Calculated properties

bare, unpassivated (100) TiN, Ti atom (in C9H21O3Ti; bonded to 3 O, and to N of the surface) of the adsorbed product of the step Ti(OiPr)4 → Ti(OiPr)3* + OiPr*, coverage 0.86 per nm² | PBEsol ΔSCF on r2SCAN+rVV10 geometries (remark: its lab check passed, but had no case like this; not fully relaxed in its magnetic state; the product may have lower forms; less sure for a transition metal in a compound) | Ti 2p3/2 BE shift from the substrate signal: 0.04 eV